Simulation summary

Formula	Method	Remark	Result
bimolecular gas-phase exchange RuF5 + SiH2Cl2 → RuClF4 + SiH2ClF	PW6B95-D3(BJ)//ωB97X-D3(BJ)	not checked against measurements	298 K reaction enthalpy -110.6 kJ/mol
gas-phase reaction V(NEtMe)4 → V(NHMe)(NEtMe)3 + C2H4	ωB97M-V//PBE0-D3(BJ)	not checked against measurements	ΔH_298K for the reaction 85.3 kJ/mol; reaction free energy at 298 K and 1 bar 34 kJ/mol; reaction free energy at 500 K and 1 bar -2 kJ/mol; reaction free energy at 700 K and 1 bar -38 kJ/mol